Computed values

hexagonal gallium nitride, Mo atom occupying a Ga lattice site, charge +2, spin 1/2, about Cs symmetry, nucleus: Ga with 4 N at 1.93 to 2.03 Å, 3.26 Å from the atom with the most spin, mean of 2 alike / DD-PBE0 on HSE06 geometries / quadrupole coupling eQVzz/h of ⁶⁹Ga: 25.9 MHz / net spin on the atom (in its Voronoi cell): 0.010 electrons